At the GFN1-xTB (tight binding) level, Ge3Si3C [Cm] (+1% uniaxial strain along [001]) shows a computed bandgap of 0.00 eV. At the HSE06@PBE level, GaIn3O6 [Pm] shows a computed bandgap of 2.42 eV. At the HSE06 level, Bi2SSeTe [R3m] (R3m order with 100% unlike pairs) shows a computed bandgap of 0.53 eV. Measurements on PbSe (cubic, Fm-3m) find a band gap of 0.28 eV (298 K). At the LAK level, B2 lead selenide shows a computed bandgap of 0.00 eV.